Computed values

## amorphous Ga25Ge14Se61
r2SCAN+rVV10 results
remark: a learned potential made the glass
dens.: 4.68 g cm⁻³